Calculated properties

formula, symmetry, case, theory, remark, surface energy [J/m^2]
PdAl (201) surface, "P2₁3, No. 198", -, r2SCAN meta-GGA, -, 1.66
MgHf₄N₅ (310) surface, "I4/m, No. 87", -, r2SCAN meta-GGA, -, 1.66
Ti₄Tc₄Si₇ (101) surface, "I4/mmm, No. 139", -, r2SCAN meta-GGA, -, 1.94
Ni₁₂Pt₁₂Si₂₂BAs (001) surface, "P1, No. 1", without spin polarization, r2SCAN meta-GGA, -, 1.24
Sr₂PtO₄ (112̄1) surface, "P6̄2m, No. 189", -, r2SCAN meta-GGA, may be polar, 1.21
GeMo₂O₅ (101̄) surface, "C2/c, No. 15", -, r2SCAN+U, -, 1.17
Sc₂ZrTaReOs₃ (100) surface, "Pmm2, No. 25", -, r2SCAN meta-GGA, -, 2.60
Cs24Sn7As2Te23, P1, (010) surface, r2SCAN meta-GGA, -, 0.18
Zr₃Pd₄P₃ (302) surface, "Pnma, No. 62", -, r2SCAN meta-GGA, -, 1.77
Bi₁₂RhTa₂ReO₂₈ (101) surface, "P1, No. 1", -, r2SCAN meta-GGA, may be polar, 0.66
LiSr₂CuAs₂ (012) surface, "Pmmn, No. 59", -, r2SCAN+rVV10, -, 0.88
Mo3Al2C, P4132, (310) surface, r2SCAN meta-GGA, -, 2.38
Bi₈In₃IrTa₃SbO₂₈ (010) surface, "P1, No. 1", -, r2SCAN meta-GGA, may be polar, 0.87
ScPt₅Si (001) surface, "P4/mmm, No. 123", -, r2SCAN meta-GGA, -, 1.97
SrIrTlH₆ (551) surface, "F4̄3m, No. 216", -, r2SCAN meta-GGA, -, 0.28
BiGaS₃ (001) surface, "Pm, No. 6", -, r2SCAN+rVV10, -, 0.14